With r2SCAN, we obtain for Mg3Bi [I4/mmm] an interband contribution to ε_2 at 3 eV of 15 and an interband contribution to ε_2 at 5 eV of 2.6.
Calculations on V5Cr4Pd intermetallic [P4/mmm, #123] with r2SCAN yield an interband contribution to ε_2 at 0.5 eV of 86, an interband contribution to ε_2 at 0.75 eV of 44, an interband contribution to ε_2 at 1 eV of 35, an interband contribution to ε_2 at 1.25 eV of 26, an interband contribution to ε_2 at 1.5 eV of 21 and an interband contribution to ε_2 at 2 eV of 23.
With r2SCAN, we obtain for RaHg5 intermetallic [P6/mmm, #191] an interband contribution to ε_2 at 3 eV of 12 and an interband contribution to ε_2 at 5 eV of 2.9.
Calculations on Sc5RhAl4 intermetallic [P4/mmm, #123] with r2SCAN yield an interband contribution to ε_2 at 3 eV of 13 and an interband contribution to ε_2 at 5 eV of 7.1.
Calculations on Ni4Pd5Cu intermetallic [P4/mmm, #123] with r2SCAN yield an interband contribution to ε_2 at 3 eV of 10 and an interband contribution to ε_2 at 5 eV of 4.9.
With r2SCAN, we obtain for Nb3Mo5 intermetallic [Im-3m, #229] an interband contribution to ε_2 at 3 eV of 19 and an interband contribution to ε_2 at 5 eV of 21.
Calculations on ZrHg2In intermetallic [P4/mmm, #123] with r2SCAN yield an interband contribution to ε_2 at 3 eV of 15 and an interband contribution to ε_2 at 5 eV of 9.8.
Calculations on the hafnium copper phosphide Hf2CuP [P21/m, #11] with r2SCAN yield an interband contribution to ε_2 at 0.5 eV of 36, an interband contribution to ε_2 at 0.75 eV of 30, an interband contribution to ε_2 at 1 eV of 20, an interband contribution to ε_2 at 1.25 eV of 16, an interband contribution to ε_2 at 1.5 eV of 15 and an interband contribution to ε_2 at 2 eV of 13.
Calculations on the yttrium scandium zirconium nitride YSc3Zr2N6 [C2/m, #12] with r2SCAN yield an interband contribution to ε_2 at 0.5 eV of 8.4, an interband contribution to ε_2 at 0.75 eV of 3.8, an interband contribution to ε_2 at 1 eV of 1.5, an interband contribution to ε_2 at 1.25 eV of 0.82, an interband contribution to ε_2 at 1.5 eV of 0.53 and an interband contribution to ε_2 at 2 eV of 0.29.
With r2SCAN+rVV10, we obtain for Ba3RhZn intermetallic [Pmmn, #59] an interband contribution to ε_2 at 3 eV of 6.8 and an interband contribution to ε_2 at 5 eV of 2.9.
With r2SCAN, we obtain for Sc2MoRu3 intermetallic [Cmmm, #65] an interband contribution to ε_2 at 3 eV of 24 and an interband contribution to ε_2 at 5 eV of 14.
Calculations on Ca2ScPt2 [C2/c] with r2SCAN yield an interband contribution to ε_2 at 3 eV of 6.7 and an interband contribution to ε_2 at 5 eV of 5.7.